Computed values

## 2H-WSe2 in P6_3/mmc
rev-vdW-DF2 results
B0: 51 GPa
measured: bulk modulus 72 GPa

## Hf4Ga3Al in Pmmm
MACE-MPA-0 (machine-learned potential) results
B0: 109 GPa

## WMo3S8 in P-6m2
GFN1-xTB (tight binding) results
remark: doubtful: it relaxed to a cell whose proportions differ from the given one's by over 8%
B0: 56 GPa

## CdTiO3 in R3c
PBEsol results
B0: 149 GPa
measured: CdTiO3 (perovskite, Pnma): bulk modulus 212 GPa (isotropic aggregate)